Simulation summary

the reaction Mo(CH2CHCH2)Cp(CO)2* → Mo(CH2CHCH)Cp(CO)2* + H* on Mo(110) precovered with 1.7 (Cp) per nm², 1.75 nm² cell by optB88-vdW//rev-vdW-DF2 (remark: the same calculation in rev-vdW-DF2 missed its lab check on clean surfaces' barriers; no saddle, as the path falls straight to the products) -> E$_{a}$,app along the proposed path (gas-phase reactant as reference) -4.63 eV
the reaction Al(CH3)Cl2* → AlCl2* + CH3* on Ru(0001) by rev-vdW-DF2 (remark: this method missed its lab check; no saddle, as the path falls straight to the products) -> E$_{a}$,app along the proposed path (gas-phase reactant as reference) -2.25 eV